Computed values

Br-substituted H:Si(100)-(2×1) (0.8 Br/nm² replacing H, originally one H per dimer atom), recoil ejection of SiBr from the surface, kick along the outward normal to the group SiBr as a whole, which has 3 Si-Si bonds to the surface and whose Si lies 2.08 Å below the highest atom, 1.18 nm² cell at 0 K, one trajectory after a recoil of 19.06 eV; r2SCAN molecular dynamics; outgoing angle θ$_{out}$ measured from the normal as the Si gets clear of the surface 39 deg; in-plane kinetic energy of Si on leaving the surface 0.25 eV; kinetic energy E$_{k}$ of the slab as the silicon atom comes free of the surface 0.79 eV; greatest atomic displacement in the substrate at the instant the recoiling Si escapes 0.89 angstrom
fluorine-modified monoclinic HfO$_{2}$($\bar{1}$11) (formerly bare, O substituted by 2 F, 0.8 per nm²), recoil ejection of HfF from the surface, kick along the outward normal to the group HfF as a whole with ligands that it shared with its neighbours, which has 6 Hf-O and 2 F-Hf bonds to the surface and whose Hf lies 1.59 Å below the highest atom, 1.31 nm² cell at 0 K, one trajectory after a recoil of 22.75 eV; r2SCAN molecular dynamics (remark: may be off, as the trajectory didn't conserve energy well); ejection angle from the surface normal as the HfFO$_{2}$ clears the surface 21 deg; in-plane COM kinetic energy of the outgoing HfFO$_{2}$ as it escapes the surface 0.31 eV; rotational and vibrational kinetic energy of HfFO$_{2}$ on leaving the surface 0.76 eV; kinetic energy in the slab upon escape of the HfFO$_{2}$ species 3.60 eV; largest slab-atom displacement at the moment the ejected HfFO$_{2}$ comes clear 0.71 angstrom